First-principles data

PET-MAD-S 1.6 (machine-learned potential) predicts that BaPt4Al4 (I4/m) has a bulk modulus of 111 GPa.
PET-OMat-S (machine-learned potential) predicts that Zr₄Pd₂BiSb₅ (#121) has a bulk modulus of 91 GPa.
PET-OMat-S (machine-learned potential) gives ZrTaSi (#139) a bulk modulus of 151 GPa.
MACE-MPA-0 (machine-learned potential) gives LaYO₂Te (#107) a bulk modulus of 86 GPa.